Simulation summary

We ran LDA on cubic silver bromide AgBr in Fm-3m (constrained to the AgCl lattice) and found that its average distance from each atom to its closest neighbor is 2.677 angstrom and its mean distance d_avg of the 6 nearest atoms from the Br site is 2.677 angstrom.
When zincblende MgSe (constrained to the AgSe lattice) is calculated with LDA (VWN), the computed minimum direct energy gap is 2.618 eV. As measured, unstrained MgSe (zincblende, F-43m) has a band gap of 4.0 eV.
When orthorhombic GaAlAsSb in Pmm2 ((001) plane strained biaxially by -3%, remaining dimensions unchanged) is calculated with LDA (remark: without LO-TO splitting), the maximum zone-center phonon frequency (no LO-TO splitting) is 378 cm⁻¹.
When rhombohedral Tl3AsSe3 in R3m (-2% isotropic strain within the (10-10) plane) is calculated with PBE, the lowest q = 0 optical phonon frequency ν_opt (minus sign if imaginary) is 21.37 cm⁻¹.